HSE06 (partly with r²SCAN force constants) + T-matrix and Boltzmann transport run on β-gallium oxide (C2/m), Ga-site In, oct. Ga site, uncharged, defect conc. 1E20/cm³ (remark: the same calculation in r2SCAN missed its lab check; the longest shear waves are probably too slow) finished: average rate of phonon scattering by defects at 1 THz from bond-stiffness changes alone = 0.061 ns⁻¹
r²SCAN + T-matrix and Boltzmann transport run on zinc-blende GeSi, Ge-site Al, ordered structure, -1 charge state, defect concentration 1×10²⁰ cm⁻³, electron-phonon scattering neglected (remark: this method missed its lab check on dopants that give free carriers; the real, disordered material conducts heat much less well) finished: average rate of phonon scattering by defects at 0.5 THz from bond-stiffness changes alone = 0.0027 ns⁻¹, average rate of phonon scattering by defects at 1 THz from bond-stiffness changes alone = 0.044 ns⁻¹, average rate of phonon scattering by defects at 1.5 THz from bond-stiffness changes alone = 0.24 ns⁻¹, average rate of phonon scattering by defects at 2 THz from bond-stiffness changes alone = 1.1 ns⁻¹, average rate of phonon scattering by defects at 3 THz from bond-stiffness changes alone = 23 ns⁻¹, average rate of phonon scattering by defects at 4 THz from bond-stiffness changes alone = 17 ns⁻¹
HSE06 (partly with r²SCAN force constants) + T-matrix and Boltzmann transport run on diamond (carbon), Mg interstitial defect, neutral, defect concentration 1 × 10²⁰ cm⁻³ (remark: the same calculation in r2SCAN missed its lab check; from a small supercell, whose images affect the defect strongly) finished: average rate of phonon scattering by defects at 4 THz from bond-stiffness changes alone = 0.95 ns⁻¹, average rate of phonon scattering by defects at 6 THz from bond-stiffness changes alone = 5.9 ns⁻¹, average rate of phonon scattering by defects at 8 THz from bond-stiffness changes alone = 25 ns⁻¹, average rate of phonon scattering by defects at 12 THz from bond-stiffness changes alone = 160 ns⁻¹, average rate of phonon scattering by defects at 16 THz from bond-stiffness changes alone = 230 ns⁻¹, average rate of phonon scattering by defects at 24 THz from bond-stiffness changes alone = 220 ns⁻¹
PBEsol (partly with r²SCAN force constants) + T-matrix and Boltzmann transport run on 3C-SiC (F-43m), Cd on C's site, charge +4, no free-carrier scattering, 1e20 defects/cm³ (remark: the same calculation in r2SCAN missed its lab check on dopants that give free carriers; the defect's scattering is probably a little low; from a small supercell, whose images affect the defect strongly) finished: average rate of phonon scattering by defects at 2 THz from bond-stiffness changes alone = 1.2 ns⁻¹, average rate of phonon scattering by defects at 3 THz from bond-stiffness changes alone = 410 ns⁻¹, average rate of phonon scattering by defects at 4 THz from bond-stiffness changes alone = 20 ns⁻¹, average rate of phonon scattering by defects at 6 THz from bond-stiffness changes alone = 42 ns⁻¹, average rate of phonon scattering by defects at 8 THz from bond-stiffness changes alone = 140 ns⁻¹, average rate of phonon scattering by defects at 12 THz from bond-stiffness changes alone = 150 ns⁻¹
HSE06 (partly with r²SCAN force constants) + T-matrix and Boltzmann transport run on zinc-blende ZnSe, Zn-site Mg, neutral, defect concentration 1 × 10²⁰ cm⁻³ (remark: the same calculation in r2SCAN missed its lab check) finished: average rate of phonon scattering by defects at 0.5 THz from bond-stiffness changes alone = 0.0071 ns⁻¹, average rate of phonon scattering by defects at 1 THz from bond-stiffness changes alone = 0.18 ns⁻¹, average rate of phonon scattering by defects at 1.5 THz from bond-stiffness changes alone = 2.4 ns⁻¹, average rate of phonon scattering by defects at 2 THz from bond-stiffness changes alone = 11 ns⁻¹, average rate of phonon scattering by defects at 3 THz from bond-stiffness changes alone = 3.0 ns⁻¹
PBEsol (partly with r²SCAN force constants) + T-matrix and Boltzmann transport run on wurtzite aluminum nitride (P6₃mc), Mg interstitial defect, net charge +2 per defect, number density 1 x 10^20/cm^3, scattering by free charge carriers excluded (remark: the same calculation in r2SCAN missed its lab check on dopants that give free carriers; the defect's scattering is probably a little low) finished: average rate of phonon scattering by defects at 2 THz from bond-stiffness changes alone = 0.26 ns⁻¹, average rate of phonon scattering by defects at 3 THz from bond-stiffness changes alone = 1.5 ns⁻¹, average rate of phonon scattering by defects at 4 THz from bond-stiffness changes alone = 5.7 ns⁻¹, average rate of phonon scattering by defects at 6 THz from bond-stiffness changes alone = 120 ns⁻¹, average rate of phonon scattering by defects at 8 THz from bond-stiffness changes alone = 140 ns⁻¹, average rate of phonon scattering by defects at 12 THz from bond-stiffness changes alone = 190 ns⁻¹
r²SCAN + T-matrix and Boltzmann transport run on zinc-blende InAs (F-43m), H on As's site, charge +2, H relaxed off the site, like an interstitial beside a vacancy, no free-carrier scattering, 1e20 defects/cm³ (remark: this method missed its lab check on dopants that give free carriers; the defect's scattering is probably a little low; the host's gap nearly or wholly closes in this functional) finished: average rate of phonon scattering by defects at 0.5 THz from bond-stiffness changes alone = 0.82 ns⁻¹, average rate of phonon scattering by defects at 1 THz from bond-stiffness changes alone = 51 ns⁻¹, average rate of phonon scattering by defects at 1.5 THz from bond-stiffness changes alone = 79 ns⁻¹, average rate of phonon scattering by defects at 2 THz from bond-stiffness changes alone = 86 ns⁻¹
PBEsol (partly with r²SCAN force constants) + T-matrix and Boltzmann transport run on B3 aluminum arsenide, As-site N, neutral, defect concentration 1 × 10²⁰ cm⁻³ (remark: the same calculation in r2SCAN missed its lab check) finished: average rate of phonon scattering by defects at 0.5 THz from bond-stiffness changes alone = 0.0037 ns⁻¹, average rate of phonon scattering by defects at 1 THz from bond-stiffness changes alone = 0.11 ns⁻¹, average rate of phonon scattering by defects at 1.5 THz from bond-stiffness changes alone = 1.3 ns⁻¹, average rate of phonon scattering by defects at 2 THz from bond-stiffness changes alone = 8.7 ns⁻¹, average rate of phonon scattering by defects at 3 THz from bond-stiffness changes alone = 92 ns⁻¹, average rate of phonon scattering by defects at 4 THz from bond-stiffness changes alone = 120 ns⁻¹
PBEsol (partly with r²SCAN force constants) + T-matrix and Boltzmann transport run on wurtzite ZnO (P63mc), interstitial Li, charge +1, no free-carrier scattering, 1e20 defects/cm³ (remark: the same calculation in r2SCAN missed its lab check on dopants that give free carriers; the defect's scattering is probably a little low) finished: average rate of phonon scattering by defects at 1.5 THz from bond-stiffness changes alone = 1.3 ns⁻¹, average rate of phonon scattering by defects at 2 THz from bond-stiffness changes alone = 5.6 ns⁻¹, average rate of phonon scattering by defects at 3 THz from bond-stiffness changes alone = 49 ns⁻¹, average rate of phonon scattering by defects at 4 THz from bond-stiffness changes alone = 60 ns⁻¹
PBEsol (partly with r²SCAN force constants) + T-matrix and Boltzmann transport run on zinc-blende boron phosphide (F-43m), P-site O, charge-neutral paramagnetic centers with 1 unpaired electron, N_def = 1×10^20 cm^-3 (remark: the same calculation in r2SCAN missed its lab check; leaves out scattering by the defect's spin or reorientation; from a small supercell, whose images affect the defect strongly) finished: average rate of phonon scattering by defects at 1.5 THz from bond-stiffness changes alone = 0.082 ns⁻¹, average rate of phonon scattering by defects at 2 THz from bond-stiffness changes alone = 0.27 ns⁻¹, average rate of phonon scattering by defects at 3 THz from bond-stiffness changes alone = 1.6 ns⁻¹, average rate of phonon scattering by defects at 4 THz from bond-stiffness changes alone = 6.4 ns⁻¹, average rate of phonon scattering by defects at 6 THz from bond-stiffness changes alone = 82 ns⁻¹, average rate of phonon scattering by defects at 8 THz from bond-stiffness changes alone = 73 ns⁻¹
r²SCAN + T-matrix and Boltzmann transport run on wurtzite gallium nitride, Ga-site Ni, charge state 0, 3 unpaired spins, defect concentration 1e20 cm⁻³ (remark: this method missed its lab check; leaves out scattering by the defect's spin or reorientation) finished: average rate of phonon scattering by defects at 1 THz from bond-stiffness changes alone = 0.0046 ns⁻¹, average rate of phonon scattering by defects at 1.5 THz from bond-stiffness changes alone = 0.025 ns⁻¹, average rate of phonon scattering by defects at 2 THz from bond-stiffness changes alone = 0.085 ns⁻¹, average rate of phonon scattering by defects at 3 THz from bond-stiffness changes alone = 0.51 ns⁻¹, average rate of phonon scattering by defects at 4 THz from bond-stiffness changes alone = 2.8 ns⁻¹, average rate of phonon scattering by defects at 6 THz from bond-stiffness changes alone = 12 ns⁻¹
PBEsol (partly with r²SCAN force constants) + T-matrix and Boltzmann transport run on corundum (alumina), Al-site C, charge state +1, off-center C, free-carrier scattering neglected, defect concentration 1×10²⁰ cm⁻³ (remark: the same calculation in r2SCAN missed its lab check on dopants that give free carriers; the defect's scattering is probably a little low) finished: average rate of phonon scattering by defects at 2 THz from bond-stiffness changes alone = 1.7 ns⁻¹, average rate of phonon scattering by defects at 3 THz from bond-stiffness changes alone = 8.8 ns⁻¹, average rate of phonon scattering by defects at 4 THz from bond-stiffness changes alone = 31 ns⁻¹, average rate of phonon scattering by defects at 6 THz from bond-stiffness changes alone = 220 ns⁻¹, average rate of phonon scattering by defects at 8 THz from bond-stiffness changes alone = 190 ns⁻¹, average rate of phonon scattering by defects at 12 THz from bond-stiffness changes alone = 220 ns⁻¹
PBEsol (partly with r²SCAN force constants) + T-matrix and Boltzmann transport run on rutile SnO2 (P42/mnm), B on Sn's site, charge -1, B relaxed off the site, like an interstitial beside a vacancy, no free-carrier scattering, 1e20 defects/cm³ (remark: the same calculation in r2SCAN missed its lab check on dopants that give free carriers; the defect's scattering is probably a little low) finished: average rate of phonon scattering by defects at 1.5 THz from bond-stiffness changes alone = 5.3 ns⁻¹, average rate of phonon scattering by defects at 2 THz from bond-stiffness changes alone = 23 ns⁻¹, average rate of phonon scattering by defects at 3 THz from bond-stiffness changes alone = 120 ns⁻¹, average rate of phonon scattering by defects at 4 THz from bond-stiffness changes alone = 150 ns⁻¹, average rate of phonon scattering by defects at 6 THz from bond-stiffness changes alone = 150 ns⁻¹, average rate of phonon scattering by defects at 8 THz from bond-stiffness changes alone = 140 ns⁻¹
HSE06 (partly with r²SCAN force constants) + T-matrix and Boltzmann transport run on diamond-cubic Ge (Fd-3m), O on Ge's site, charge -1, 1 unpaired electron, O relaxed off the site, like an interstitial beside a vacancy, no free-carrier scattering, 1e20 defects/cm³ (remark: the same calculation in r2SCAN missed its lab check on dopants that give free carriers; leaves out scattering by the defect's spin or reorientation; from a small supercell, whose images affect the defect strongly; rough, as an atom is too loosely held to be harmonic) finished: average rate of phonon scattering by defects at 0.5 THz from bond-stiffness changes alone = 0.26 ns⁻¹, average rate of phonon scattering by defects at 1 THz from bond-stiffness changes alone = 86 ns⁻¹, average rate of phonon scattering by defects at 1.5 THz from bond-stiffness changes alone = 70 ns⁻¹, average rate of phonon scattering by defects at 2 THz from bond-stiffness changes alone = 120 ns⁻¹, average rate of phonon scattering by defects at 3 THz from bond-stiffness changes alone = 92 ns⁻¹, average rate of phonon scattering by defects at 4 THz from bond-stiffness changes alone = 68 ns⁻¹
r²SCAN + T-matrix and Boltzmann transport run on indium gallium zinc oxide (R3m), Ga-site Ca, ordered structure, -1 charge state, defect concentration 1×10²⁰ cm⁻³, electron-phonon scattering neglected (remark: this method missed its lab check on dopants that give free carriers; the defect's scattering is probably a little low; the real, disordered material conducts heat much less well) finished: average rate of phonon scattering by defects at 0.5 THz from bond-stiffness changes alone = 0.0085 ns⁻¹, average rate of phonon scattering by defects at 1 THz from bond-stiffness changes alone = 0.14 ns⁻¹, average rate of phonon scattering by defects at 1.5 THz from bond-stiffness changes alone = 0.83 ns⁻¹, average rate of phonon scattering by defects at 2 THz from bond-stiffness changes alone = 6.7 ns⁻¹, average rate of phonon scattering by defects at 3 THz from bond-stiffness changes alone = 50 ns⁻¹, average rate of phonon scattering by defects at 4 THz from bond-stiffness changes alone = 51 ns⁻¹
HSE06 (partly with r²SCAN force constants) + T-matrix and Boltzmann transport run on cubic boron arsenide (F-43m), As-site Se, net charge +1 per defect, number density 1 x 10^20/cm^3, scattering by free charge carriers excluded (remark: the same calculation in r2SCAN missed its lab check on dopants that give free carriers) finished: average rate of phonon scattering by defects at 1.5 THz from bond-stiffness changes alone = 0.0056 ns⁻¹, average rate of phonon scattering by defects at 2 THz from bond-stiffness changes alone = 0.017 ns⁻¹, average rate of phonon scattering by defects at 3 THz from bond-stiffness changes alone = 0.088 ns⁻¹, average rate of phonon scattering by defects at 4 THz from bond-stiffness changes alone = 0.41 ns⁻¹, average rate of phonon scattering by defects at 6 THz from bond-stiffness changes alone = 1.8 ns⁻¹, average rate of phonon scattering by defects at 8 THz from bond-stiffness changes alone = 5.7 ns⁻¹
PBEsol (partly with r²SCAN force constants) + T-matrix and Boltzmann transport run on zinc-blende indium phosphide (F-43m), In-site Nb, charge state 0, 2 unpaired spins, defect concentration 1e20 cm⁻³ (remark: the same calculation in r2SCAN missed its lab check; leaves out scattering by the defect's spin or reorientation; from a small supercell, whose images affect the defect strongly) finished: average rate of phonon scattering by defects at 0.5 THz from bond-stiffness changes alone = 0.024 ns⁻¹, average rate of phonon scattering by defects at 1 THz from bond-stiffness changes alone = 0.73 ns⁻¹, average rate of phonon scattering by defects at 1.5 THz from bond-stiffness changes alone = 12 ns⁻¹, average rate of phonon scattering by defects at 2 THz from bond-stiffness changes alone = 33 ns⁻¹, average rate of phonon scattering by defects at 3 THz from bond-stiffness changes alone = 1.1 ns⁻¹
HSE06 (partly with r²SCAN force constants) + T-matrix and Boltzmann transport run on bixbyite indium oxide (Ia-3), O-site As, charge state +1, off-center As, free-carrier scattering neglected, defect concentration 1×10²⁰ cm⁻³ (remark: the same calculation in r2SCAN missed its lab check on dopants that give free carriers; the defect's scattering is probably a little low) finished: average rate of phonon scattering by defects at 0.5 THz from bond-stiffness changes alone = 0.12 ns⁻¹, average rate of phonon scattering by defects at 1 THz from bond-stiffness changes alone = 2.1 ns⁻¹, average rate of phonon scattering by defects at 1.5 THz from bond-stiffness changes alone = 14 ns⁻¹, average rate of phonon scattering by defects at 2 THz from bond-stiffness changes alone = 61 ns⁻¹, average rate of phonon scattering by defects at 3 THz from bond-stiffness changes alone = 110 ns⁻¹, average rate of phonon scattering by defects at 4 THz from bond-stiffness changes alone = 99 ns⁻¹
r²SCAN + T-matrix and Boltzmann transport run on magnesium oxide (Fm-3m), Mg-site C, charge state +2, off-center C, free-carrier scattering neglected, defect concentration 1×10²⁰ cm⁻³ (remark: this method missed its lab check on dopants that give free carriers; the defect's scattering is probably a little low) finished: average rate of phonon scattering by defects at 2 THz from bond-stiffness changes alone = 3.8 ns⁻¹, average rate of phonon scattering by defects at 3 THz from bond-stiffness changes alone = 17 ns⁻¹, average rate of phonon scattering by defects at 4 THz from bond-stiffness changes alone = 49 ns⁻¹, average rate of phonon scattering by defects at 6 THz from bond-stiffness changes alone = 220 ns⁻¹, average rate of phonon scattering by defects at 8 THz from bond-stiffness changes alone = 250 ns⁻¹, average rate of phonon scattering by defects at 12 THz from bond-stiffness changes alone = 270 ns⁻¹
PBEsol (partly with r²SCAN force constants) + T-matrix and Boltzmann transport run on c-silicon, substitutional Fe, net charge -1, 1 unpaired e⁻, 1E20 defects/cc, free-carrier scattering omitted (remark: the same calculation in r2SCAN missed its lab check on dopants that give free carriers; leaves out scattering by the defect's spin or reorientation; rough, as its electronic state depends on the k-points) finished: average rate of phonon scattering by defects at 1 THz from bond-stiffness changes alone = 10 ns⁻¹, average rate of phonon scattering by defects at 1.5 THz from bond-stiffness changes alone = 410 ns⁻¹, average rate of phonon scattering by defects at 2 THz from bond-stiffness changes alone = 240 ns⁻¹, average rate of phonon scattering by defects at 3 THz from bond-stiffness changes alone = 67 ns⁻¹, average rate of phonon scattering by defects at 4 THz from bond-stiffness changes alone = 94 ns⁻¹, average rate of phonon scattering by defects at 6 THz from bond-stiffness changes alone = 91 ns⁻¹
HSE06 (partly with r²SCAN force constants) + T-matrix and Boltzmann transport run on beta-silicon nitride (P6₃/m), Si-site C, neutral, defect concentration 1 × 10²⁰ cm⁻³ (remark: the same calculation in r2SCAN missed its lab check; this method makes the pure crystal's conductivity far too high) finished: average rate of phonon scattering by defects at 2 THz from bond-stiffness changes alone = 0.11 ns⁻¹, average rate of phonon scattering by defects at 3 THz from bond-stiffness changes alone = 1.0 ns⁻¹, average rate of phonon scattering by defects at 4 THz from bond-stiffness changes alone = 1.9 ns⁻¹, average rate of phonon scattering by defects at 6 THz from bond-stiffness changes alone = 9.3 ns⁻¹, average rate of phonon scattering by defects at 8 THz from bond-stiffness changes alone = 34 ns⁻¹, average rate of phonon scattering by defects at 12 THz from bond-stiffness changes alone = 65 ns⁻¹
PBEsol (partly with r²SCAN force constants) + T-matrix and Boltzmann transport run on zinc-blende GaAs (F-43m), Nb on Ga's site, neutral, 2 unpaired electrons, 1e20 defects/cm³ (remark: the same calculation in r2SCAN missed its lab check; leaves out scattering by the defect's spin or reorientation; from a small supercell, whose images affect the defect strongly) finished: average rate of phonon scattering by defects at 0.5 THz from bond-stiffness changes alone = 0.045 ns⁻¹, average rate of phonon scattering by defects at 1 THz from bond-stiffness changes alone = 1.0 ns⁻¹, average rate of phonon scattering by defects at 1.5 THz from bond-stiffness changes alone = 11 ns⁻¹, average rate of phonon scattering by defects at 2 THz from bond-stiffness changes alone = 57 ns⁻¹, average rate of phonon scattering by defects at 3 THz from bond-stiffness changes alone = 37 ns⁻¹, average rate of phonon scattering by defects at 4 THz from bond-stiffness changes alone = 3.7 ns⁻¹
PBEsol (partly with r²SCAN force constants) + T-matrix and Boltzmann transport run on zinc-blende gallium antimonide, Ga-site In, neutral, defect concentration 1 × 10²⁰ cm⁻³ (remark: the same calculation in r2SCAN missed its lab check; the host's gap nearly or wholly closes in this functional) finished: average rate of phonon scattering by defects at 0.5 THz from bond-stiffness changes alone = 0.0084 ns⁻¹, average rate of phonon scattering by defects at 1 THz from bond-stiffness changes alone = 0.33 ns⁻¹, average rate of phonon scattering by defects at 1.5 THz from bond-stiffness changes alone = 16 ns⁻¹, average rate of phonon scattering by defects at 2 THz from bond-stiffness changes alone = 8.3 ns⁻¹, average rate of phonon scattering by defects at 3 THz from bond-stiffness changes alone = 0.30 ns⁻¹
HSE06 (partly with r²SCAN force constants) + T-matrix and Boltzmann transport run on zinc-blende boron nitride, B-site Sn, net charge +1 per defect, number density 1 x 10^20/cm^3, scattering by free charge carriers excluded (remark: the same calculation in r2SCAN missed its lab check on dopants that give free carriers; the defect's scattering is probably a little low; from a small supercell, whose images affect the defect strongly) finished: average rate of phonon scattering by defects at 3 THz from bond-stiffness changes alone = 0.15 ns⁻¹, average rate of phonon scattering by defects at 4 THz from bond-stiffness changes alone = 0.50 ns⁻¹, average rate of phonon scattering by defects at 6 THz from bond-stiffness changes alone = 3.2 ns⁻¹, average rate of phonon scattering by defects at 8 THz from bond-stiffness changes alone = 15 ns⁻¹, average rate of phonon scattering by defects at 12 THz from bond-stiffness changes alone = 170 ns⁻¹, average rate of phonon scattering by defects at 16 THz from bond-stiffness changes alone = 130 ns⁻¹